Experimentally, KCN (NaCl structure, Fm-3m) has a Debye temperature of 123 K (from elastic constants, from measured elastic constants). With r2SCAN meta-GGA, we obtain for orthorhombic potassium cyanide (space group Pmmn) a bulk modulus divided by modulus of rigidity of 2.88, a longitudinal wave velocity of 4.01 km s⁻¹, a transverse elastic wave velocity v_t of 1.95 km s⁻¹, an average sound speed v_avg of 2.19 km s⁻¹, a T_Debye of 231 K and a minimum lattice contribution to the thermal conductivity of 0.55 W m-1 K-1.
With r2SCAN meta-GGA, we obtain for ScMg₂Ir (space group Cmcm) (remark: metallic, and in good metals electrons carry most of the heat) a bulk modulus divided by modulus of rigidity of 2.95, a longitudinal wave velocity of 4.53 km s⁻¹, a transverse elastic wave velocity v_t of 2.19 km s⁻¹, an average sound speed v_avg of 2.46 km s⁻¹, a T_Debye of 272 K and a minimum lattice contribution to the thermal conductivity of 0.68 W m-1 K-1.
Calculations on TbPt2Sn (space group P63/mmc) with r2SCAN meta-GGA (remark: metallic, and in good metals electrons carry most of the heat) yield a bulk modulus divided by modulus of rigidity of 2.66, a longitudinal wave velocity of 3.94 km s⁻¹, a transverse elastic wave velocity v_t of 1.97 km s⁻¹, an average sound speed v_avg of 2.21 km s⁻¹, a T_Debye of 242 K and a minimum lattice contribution to the thermal conductivity of 0.59 W m-1 K-1.
Calculations on CaCuAsO₄ (space group Imma) with r2SCAN meta-GGA yield a bulk modulus divided by modulus of rigidity of 2.31, a longitudinal wave velocity of 5.57 km s⁻¹, a transverse elastic wave velocity v_t of 2.92 km s⁻¹, an average sound speed v_avg of 3.26 km s⁻¹, a T_Debye of 416 K and a minimum lattice contribution to the thermal conductivity of 1.2 W m-1 K-1.
Calculations on Ti₂V₂Mo (space group C2/m) with r2SCAN meta-GGA (remark: metallic, and in good metals electrons carry most of the heat) yield a bulk modulus divided by modulus of rigidity of 3.05, a longitudinal wave velocity of 5.38 km s⁻¹, a transverse elastic wave velocity v_t of 2.57 km s⁻¹, an average sound speed v_avg of 2.89 km s⁻¹, a T_Debye of 347 K and a minimum lattice contribution to the thermal conductivity of 0.95 W m-1 K-1.
Calculations on Y₂Mn₂Ga₂C (space group C2/m) with r2SCAN meta-GGA (remark: metallic, and in good metals electrons carry most of the heat) yield a bulk modulus divided by modulus of rigidity of 1.37, a longitudinal wave velocity of 5.32 km s⁻¹, a transverse elastic wave velocity v_t of 3.23 km s⁻¹, an average sound speed v_avg of 3.57 km s⁻¹, a T_Debye of 409 K and a minimum lattice contribution to the thermal conductivity of 0.97 W m-1 K-1.
With r2SCAN meta-GGA, we obtain for Ca2MnAlSe5 (space group Cmc21) (remark: metallic, and in good metals electrons carry most of the heat) a bulk modulus divided by modulus of rigidity of 2.26, a longitudinal wave velocity of 4.04 km s⁻¹, a transverse elastic wave velocity v_t of 2.13 km s⁻¹, an average sound speed v_avg of 2.39 km s⁻¹, a T_Debye of 247 K and a minimum lattice contribution to the thermal conductivity of 0.56 W m-1 K-1.
Calculations on Ag₃SnSe₃ (space group R3̄) with r2SCAN meta-GGA (remark: metallic, and in good metals electrons carry most of the heat) yield a bulk modulus divided by modulus of rigidity of 2.34, a longitudinal wave velocity of 3.06 km s⁻¹, a transverse elastic wave velocity v_t of 1.59 km s⁻¹, an average sound speed v_avg of 1.78 km s⁻¹, a T_Debye of 185 K and a minimum lattice contribution to the thermal conductivity of 0.42 W m-1 K-1.
Calculations on C20H12CuN2O4 (space group C2/c) with r2SCAN+rVV10 yield a bulk modulus divided by modulus of rigidity of 3.99, a longitudinal wave velocity of 4.52 km s⁻¹, a transverse elastic wave velocity v_t of 1.96 km s⁻¹, an average sound speed v_avg of 2.21 km s⁻¹, a T_Debye of 296 K and a minimum lattice contribution to the thermal conductivity of 0.95 W m-1 K-1.
With r2SCAN meta-GGA, we obtain for VCrCo6 (space group P-6m2) (remark: metallic, and in good metals electrons carry most of the heat) a bulk modulus divided by modulus of rigidity of 1.52, a longitudinal wave velocity of 6.26 km s⁻¹, a transverse elastic wave velocity v_t of 3.70 km s⁻¹, an average sound speed v_avg of 4.10 km s⁻¹, a T_Debye of 550 K and a minimum lattice contribution to the thermal conductivity of 1.5 W m-1 K-1.
Calculations on Ca₃Ni₇C₂ (space group R3̄m) with r2SCAN meta-GGA (remark: metallic, and in good metals electrons carry most of the heat) yield a bulk modulus divided by modulus of rigidity of 2.23, a longitudinal wave velocity of 5.63 km s⁻¹, a transverse elastic wave velocity v_t of 2.98 km s⁻¹, an average sound speed v_avg of 3.33 km s⁻¹, a T_Debye of 422 K and a minimum lattice contribution to the thermal conductivity of 1.2 W m-1 K-1.
With r2SCAN meta-GGA, we obtain for Ba₆InAl (space group I4/mmm) (remark: metallic, and in good metals electrons carry most of the heat) a bulk modulus divided by modulus of rigidity of 1.53, a longitudinal wave velocity of 2.48 km s⁻¹, a transverse elastic wave velocity v_t of 1.47 km s⁻¹, an average sound speed v_avg of 1.62 km s⁻¹, a T_Debye of 129 K and a minimum lattice contribution to the thermal conductivity of 0.22 W m-1 K-1.
Calculations on CrMn₃As₄ (space group P2/m) with r2SCAN meta-GGA (remark: metallic, and in good metals electrons carry most of the heat) yield a bulk modulus divided by modulus of rigidity of 1.39, a longitudinal wave velocity of 4.53 km s⁻¹, a transverse elastic wave velocity v_t of 2.75 km s⁻¹, an average sound speed v_avg of 3.03 km s⁻¹, a T_Debye of 349 K and a minimum lattice contribution to the thermal conductivity of 0.83 W m-1 K-1.
Calculations on Tl₃W₂Cl₉ (space group P6₃/mmc) with r2SCAN+U+rVV10 yield a bulk modulus divided by modulus of rigidity of 4.08, a longitudinal wave velocity of 2.24 km s⁻¹, a transverse elastic wave velocity v_t of 0.96 km s⁻¹, an average sound speed v_avg of 1.09 km s⁻¹, a T_Debye of 109 K and a minimum lattice contribution to the thermal conductivity of 0.26 W m-1 K-1.
Calculations on niobia (Nb₂O₅) (space group P2₁/m) with r2SCAN+rVV10 yield a bulk modulus divided by modulus of rigidity of 1.27, a longitudinal wave velocity of 4.78 km s⁻¹, a transverse elastic wave velocity v_t of 2.96 km s⁻¹, an average sound speed v_avg of 3.27 km s⁻¹, a T_Debye of 421 K and a minimum lattice contribution to the thermal conductivity of 1.1 W m-1 K-1.
Calculations on Ti5NbN6 (space group C2/m) with r2SCAN meta-GGA (remark: metallic, and in good metals electrons carry most of the heat) yield a bulk modulus divided by modulus of rigidity of 1.57, a longitudinal wave velocity of 9.68 km s⁻¹, a transverse elastic wave velocity v_t of 5.68 km s⁻¹, an average sound speed v_avg of 6.29 km s⁻¹, a T_Debye of 879 K and a minimum lattice contribution to the thermal conductivity of 2.6 W m-1 K-1.
Calculations on Ba₆P₂NF₃ (space group C2/m) with r2SCAN+rVV10 yield a bulk modulus divided by modulus of rigidity of 1.76, a longitudinal wave velocity of 3.03 km s⁻¹, a transverse elastic wave velocity v_t of 1.72 km s⁻¹, an average sound speed v_avg of 1.91 km s⁻¹, a T_Debye of 188 K and a minimum lattice contribution to the thermal conductivity of 0.39 W m-1 K-1.
With r2SCAN meta-GGA, we obtain for Zr₃AsP₂ (space group P6₃/mmc) (remark: metallic, and in good metals electrons carry most of the heat) a bulk modulus divided by modulus of rigidity of 1.76, a longitudinal wave velocity of 6.37 km s⁻¹, a transverse elastic wave velocity v_t of 3.62 km s⁻¹, an average sound speed v_avg of 4.03 km s⁻¹, a T_Debye of 448 K and a minimum lattice contribution to the thermal conductivity of 1.1 W m-1 K-1.
With r2SCAN meta-GGA, we obtain for Ca₂PO₃N (space group Pnma) a bulk modulus divided by modulus of rigidity of 2.06, a longitudinal wave velocity of 7.05 km s⁻¹, a transverse elastic wave velocity v_t of 3.83 km s⁻¹, an average sound speed v_avg of 4.27 km s⁻¹, a T_Debye of 550 K and a minimum lattice contribution to the thermal conductivity of 1.5 W m-1 K-1.
With r2SCAN+rVV10, we obtain for Cd(CH₄N₂S)₂(SCN)₂·2H₂O (space group P1̄) a bulk modulus divided by modulus of rigidity of 2.22, a longitudinal wave velocity of 3.73 km s⁻¹, a transverse elastic wave velocity v_t of 1.98 km s⁻¹, an average sound speed v_avg of 2.21 km s⁻¹, a T_Debye of 291 K and a minimum lattice contribution to the thermal conductivity of 0.83 W m-1 K-1.
Calculations on Ba11Ta6S26 (space group P1) with r2SCAN+rVV10 yield a bulk modulus divided by modulus of rigidity of 2.52, a longitudinal wave velocity of 3.54 km s⁻¹, a transverse elastic wave velocity v_t of 1.80 km s⁻¹, an average sound speed v_avg of 2.02 km s⁻¹, a T_Debye of 202 K and a minimum lattice contribution to the thermal conductivity of 0.45 W m-1 K-1.
Calculations on RuIrB₂ (space group P6̄m2) with r2SCAN meta-GGA (remark: metallic, and in good metals electrons carry most of the heat) yield a bulk modulus divided by modulus of rigidity of 2.70, a longitudinal wave velocity of 6.22 km s⁻¹, a transverse elastic wave velocity v_t of 3.09 km s⁻¹, an average sound speed v_avg of 3.47 km s⁻¹, a T_Debye of 474 K and a minimum lattice contribution to the thermal conductivity of 1.5 W m-1 K-1.
Calculations on Cr₂Rh₃Zn (space group Pmmm) with r2SCAN meta-GGA (remark: metallic, and in good metals electrons carry most of the heat) yield a bulk modulus divided by modulus of rigidity of 2.27, a longitudinal wave velocity of 5.56 km s⁻¹, a transverse elastic wave velocity v_t of 2.93 km s⁻¹, an average sound speed v_avg of 3.27 km s⁻¹, a T_Debye of 409 K and a minimum lattice contribution to the thermal conductivity of 1.1 W m-1 K-1.
Calculations on Ca₂Ni₃ (space group Cmce) with r2SCAN meta-GGA (remark: metallic, and in good metals electrons carry most of the heat) yield a bulk modulus divided by modulus of rigidity of 2.24, a longitudinal wave velocity of 5.02 km s⁻¹, a transverse elastic wave velocity v_t of 2.65 km s⁻¹, an average sound speed v_avg of 2.97 km s⁻¹, a T_Debye of 339 K and a minimum lattice contribution to the thermal conductivity of 0.84 W m-1 K-1.
Calculations on BaCaMgSb2 (space group Cmc21) with r2SCAN+rVV10 yield a bulk modulus divided by modulus of rigidity of 1.50, a longitudinal wave velocity of 4.00 km s⁻¹, a transverse elastic wave velocity v_t of 2.38 km s⁻¹, an average sound speed v_avg of 2.63 km s⁻¹, a T_Debye of 244 K and a minimum lattice contribution to the thermal conductivity of 0.47 W m-1 K-1.
With r2SCAN meta-GGA, we obtain for LaMnAgGe₂ (space group I4̄m2) (remark: metallic, and in good metals electrons carry most of the heat) a bulk modulus divided by modulus of rigidity of 1.67, a longitudinal wave velocity of 4.60 km s⁻¹, a transverse elastic wave velocity v_t of 2.65 km s⁻¹, an average sound speed v_avg of 2.94 km s⁻¹, a T_Debye of 321 K and a minimum lattice contribution to the thermal conductivity of 0.74 W m-1 K-1.
With r2SCAN meta-GGA, we obtain for La₂ScVS₆ (space group P2₁/c) a bulk modulus divided by modulus of rigidity of 2.35, a longitudinal wave velocity of 5.45 km s⁻¹, a transverse elastic wave velocity v_t of 2.84 km s⁻¹, an average sound speed v_avg of 3.18 km s⁻¹, a T_Debye of 338 K and a minimum lattice contribution to the thermal conductivity of 0.79 W m-1 K-1.
With r2SCAN+rVV10, we obtain for C₆H₁₀O₆ (space group C2) a bulk modulus divided by modulus of rigidity of 2.01, a longitudinal wave velocity of 4.41 km s⁻¹, a transverse elastic wave velocity v_t of 2.41 km s⁻¹, an average sound speed v_avg of 2.69 km s⁻¹, a T_Debye of 391 K and a minimum lattice contribution to the thermal conductivity of 1.2 W m-1 K-1.
With r2SCAN meta-GGA, we obtain for SrSnS₃ (space group Pnma) a bulk modulus divided by modulus of rigidity of 1.89, a longitudinal wave velocity of 4.68 km s⁻¹, a transverse elastic wave velocity v_t of 2.61 km s⁻¹, an average sound speed v_avg of 2.90 km s⁻¹, a T_Debye of 304 K and a minimum lattice contribution to the thermal conductivity of 0.68 W m-1 K-1.
With r2SCAN meta-GGA, we obtain for La₂MgPd₃Sn₄ (space group P4̄m2) (remark: metallic, and in good metals electrons carry most of the heat) a bulk modulus divided by modulus of rigidity of 2.83, a longitudinal wave velocity of 4.06 km s⁻¹, a transverse elastic wave velocity v_t of 1.99 km s⁻¹, an average sound speed v_avg of 2.23 km s⁻¹, a T_Debye of 233 K and a minimum lattice contribution to the thermal conductivity of 0.55 W m-1 K-1.
With r2SCAN meta-GGA, we obtain for Rh2IrPt9 (space group P4/mmm) (remark: metallic, and in good metals electrons carry most of the heat) a bulk modulus divided by modulus of rigidity of 3.08, a longitudinal wave velocity of 4.36 km s⁻¹, a transverse elastic wave velocity v_t of 2.07 km s⁻¹, an average sound speed v_avg of 2.33 km s⁻¹, a T_Debye of 282 K and a minimum lattice contribution to the thermal conductivity of 0.78 W m-1 K-1.
With r2SCAN meta-GGA, we obtain for Y₄Ir₄Ga (space group C2/m) (remark: metallic, and in good metals electrons carry most of the heat) a bulk modulus divided by modulus of rigidity of 3.39, a longitudinal wave velocity of 4.04 km s⁻¹, a transverse elastic wave velocity v_t of 1.86 km s⁻¹, an average sound speed v_avg of 2.10 km s⁻¹, a T_Debye of 226 K and a minimum lattice contribution to the thermal conductivity of 0.57 W m-1 K-1.